DFT results

RPBE on rescaled r2SCAN geometries run on Cu (space group Fm-3m, No. 225), (111) cleavage with Au replacing Cu atoms at the fracture plane, Au coverage 4.52 atoms nm⁻² or 1 per 4 primitive 1×1 cells, no net cell charge, cleavage through a 2.06 Å interlayer gap (remark: the same calculation in r2SCAN missed its lab check) finished: change in relaxed cleavage energy per gold atom (energy of segregation from the crystal to the cleaved surface, negative means embrittlement) = -0.49 eV, relaxed (W_sep − W_sep,pure)/W_sep,pure = -15.3 %